formula	space group	system	functional	result
OCl2	I41/amd, #141	2 GPa	GLLB-SC	effective mass of electrons 1.11 m_0
Zr6CBi	R-3	-	r²SCAN+SOC	volume per atom 21 Å³ per atom
TiCo2NiSi5	P3m1, #156	uniaxial strain ∥ [11-20]: +1.6%, transverse dimensions constant	r²SCAN	average nearest-neighbour interatomic distance 2.316 Å; shortest center-to-vertex distance in the Ni coordination polyhedron 2.329 Å; maximum first-shell Ni–neighbour separation r_max 2.501 Å
TiCr2S6	C2/m, #12	+1.5% axial strain in the [010] direction	optB86b-vdW	electronic DOS in a window of about ±0.2 eV centered on the Fermi energy 0.477 states/eV per atom; spin polarisation in the vicinity of the Fermi level 65.88 %; maximum local spin moment 2.367 Bohr magnetons